According to DFT (r2SCAN), the Mössbauer signal from 197Au nuclei in LaPtAu (space group Imm2) has a QS(Au) of 3.29 mm/s, a main component V$_{zz}$ of the EFG tensor at Au of 27.7 ×10²¹ V/m² and an EFG asymmetry parameter η at the Au site of 0.88. According to DFT (r2SCAN), the Mössbauer signal from 193Ir nuclei in YIr$_{2}$Al$_{9}$ (space group I4$_{1}$/amd) has a QS(Ir) of 2.42 mm/s, a main component V$_{zz}$ of the EFG tensor at Ir of 15.4 ×10²¹ V/m² and an EFG asymmetry parameter η at the Ir site of 0.34. According to DFT (r2SCAN), the 197Au Mössbauer spectrum of BaAuZnSn2 (space group I-4m2) has a QS(Au) of -1.00 mm/s, a main component V$_{zz}$ of the EFG tensor at Au of -9.43 ×10²¹ V/m² and an EFG asymmetry parameter η at the Au site of 0.00. According to DFT (r2SCAN), the Mössbauer signal from 193Ir nuclei in TiIrZn (space group Cmcm) has a QS(Ir) of 0.80 mm/s, a main component V$_{zz}$ of the EFG tensor at Ir of 5.14 ×10²¹ V/m² and an EFG asymmetry parameter η at the Ir site of 0.22.